Calculated properties

Sc6Au5Ga (Cmmm), (010) surface, 7.1 Å film | HISS | computed VBM–CBM gap: 0.00 eV
Ca2AgGaN (P21/m) | PBEsol | formation energy: -0.60 eV/atom
WAl5 (P6322), Y at the W position, 1 of 8 replaced | r2SCAN-L | DOS within ~0.4 eV of EF: 0.265 states/eV per atom
Sc2SiS, (11-20) film, about 7 Å thick ({110} on the underlying cubic axes), with In for the outermost Sc | HSE06 (remark: doubtful) | work function φ: 4.09 eV